formula & space group & case & method & remark & formation energy [eV] \\
\hline
RuCl2Br & Cc & V_Cl^0 defect (site 1 of 2), relative to the pure elements, supercell of 32 atoms & DFT-r2SCAN & doubtful: it includes the strain energy of another functional's geometry & 2.56 \\
AlCr$_4$Nb$_5$ & P4/mmm & neutral Cr vacancy (V$_{\mathrm{Cr}}$) (site 1 of 2), 40-site supercell, all Δμ = 0 relative to the elemental phases & MACE-MPA-0 (machine-learned potential) & - & 1.87 \\
ScAgH$_4$Cr$_2$O$_{10}$ & P$\bar{1}$ & neutral H self-interstitial (H$_{\mathrm{i}}$), 36-site supercell, all Δμ = 0 relative to the elemental phases & DFT-HSE06 & - & -1.01 \\
RhSc$_6$Te$_2$ & P31m & neutral Sc-on-Te antisite (Sc$_{\mathrm{Te}}$), 27-site supercell, all Δμ = 0 relative to the elemental phases & mBEEF & doubtful: it includes the strain energy of another functional's geometry & 3.36 \\
GaMgSrGe$_2$ & I$\bar{4}$m2 & neutral Mg vacancy (V$_{\mathrm{Mg}}$), 25-site supercell, all Δμ = 0 relative to the elemental phases & PET-OMat-S (machine-learned potential) & - & 1.01 \\
Nb2Ru & P-3m1 & neutral Nb vacancy (next to 2 Nb and 6 Ru), 54-atom cell, Ru-rich & DFT-r2SCAN & - & 2.63 \\
ordered Mg$_2$Sn$_{1.5}$Ge$_{1.5}$O$_8$ & P3m1 & neutral interstitial H atom (H$_{\mathrm{i}}$), 26-site supercell, all Δμ = 0 relative to the elemental phases & DFT-PBEsol & - & 0.53 \\
ordered SrAg$_2$In$_{1.5}$Al$_{0.5}$ & P$\bar{4}$m2 & neutral Ag-on-In antisite (Ag$_{\mathrm{In}}$) (4-fold site), 30-site supercell, all Δμ = 0 relative to the elemental phases & DFT-PBEsol & - & 0.53 \\
AlBa$_2$Te$_4$ & P2$_1$/m & neutral Ba vacancy (V$_{\mathrm{Ba}}$) (8-fold site), 28-site supercell, all Δμ = 0 relative to the elemental phases & MS2 & doubtful: it includes the strain energy of another functional's geometry & 5.65 \\
InPtRh$_2$ & P4/mmm & neutral Pt vacancy (V$_{\mathrm{Pt}}$), 32-site supercell, all Δμ = 0 relative to the elemental phases & DFT (LDA) & doubtful: it includes the strain energy of another functional's geometry & 2.17 \\
TaMo3Se6Te2 & Cm & neutral Te-on-Mo antisite (site 1 of 3), 24-atom cell, from the pure elements & rVV10 & - & 3.69 \\
BaSrSi & F-43m & neutral Ba vacancy, 24-atom cell, from the pure elements & MACE-MPA-0 (machine-learned potential) & - & 1.80 \\
Al$_9$Cu$_2$Pt$_4$ & P$\bar{1}$ & neutral Al-on-Cu antisite (Al$_{\mathrm{Cu}}$), 30-site supercell, all Δμ = 0 relative to the elemental phases & r2SCAN+SOC & doubtful: it includes the strain energy of another functional's geometry & 1.26 \\
ordered Ga$_{0.25}$Al$_{0.75}$P$_{0.75}$As$_{0.25}$ & Amm2 & neutral Ga-on-As antisite (Ga$_{\mathrm{As}}$), 32-site supercell, all Δμ = 0 relative to the elemental phases & DFT-PBEsol & - & 2.67 \\
Al$_4$Ni$_5$Zr & P4/mmm & neutral Zr vacancy (V$_{\mathrm{Zr}}$), 40-site supercell, all Δμ = 0 relative to the elemental phases & DFT-HSE06 & doubtful: it includes the strain energy of another functional's geometry & 2.09 \\
ordered HfSnS$_{2.5}$Se$_{1.5}$ & Pm & neutral Sn-on-S antisite (Sn$_{\mathrm{S}}$) (site 2 of 5), 24-site supercell, all Δμ = 0 relative to the elemental phases & optB86b-vdW & doubtful: it includes the strain energy of another functional's geometry & 3.44 \\
Hg2Zn4STe5 & Cm & neutral Zn vacancy (site 4 of 4), 36-atom cell, from the pure elements & SG4 & doubtful: it includes the strain energy of another functional's geometry & 2.42 \\
InGaAl4P6 & P3m1 & neutral Al vacancy (site 4 of 4), 48-atom cell, from the pure elements & DFT (LDA) & doubtful: it includes the strain energy of another functional's geometry & 4.92 \\
Ga$_2$RhSr$_6$ & P31m & neutral Sr vacancy (V$_{\mathrm{Sr}}$) (12-fold site), 27-site supercell, all Δμ = 0 relative to the elemental phases & DFT-PBEsol & - & 1.33 \\
Sn$_4$Ag$_2$Ni$_3$Pd$_3$ & P2/m & neutral Sn vacancy (V$_{\mathrm{Sn}}$) (site 2 of 2), 24-site supercell, all Δμ = 0 relative to the elemental phases & DFT-PBEsol & - & 2.21 \\
ordered Ga$_{0.125}$Al$_{0.875}$As$_{0.5}$Sb$_{0.5}$ & R3 & neutral Al self-interstitial (Al$_{\mathrm{i}}$), 32-site supercell, all Δμ = 0 relative to the elemental phases & DFT-PBEsol & - & 1.66 \\
Ni$_3$PdSe$_6$ & R3 & neutral Se vacancy (V$_{\mathrm{Se}}$) (site 2 of 2), 30-site supercell, all Δμ = 0 relative to the elemental phases & DFT-PBEsol & - & 1.36 \\
kagome potassium vanadium antimonide & - & neutral Sb vacancy (Vac$_{\mathrm{Sb}}$) (6-fold site), 27-site supercell, all Δμ = 0 relative to the elemental phases & DFT-HSE06 & doubtful: it includes the strain energy of another functional's geometry & 3.02 \\
IrSr$_3$N$_3$ & P6$_3$/m & neutral Sr vacancy (V$_{\mathrm{Sr}}$), 28-site supercell, all Δμ = 0 relative to the elemental phases & DFT-HSE06 & doubtful: it includes the strain energy of another functional's geometry & 2.46 \\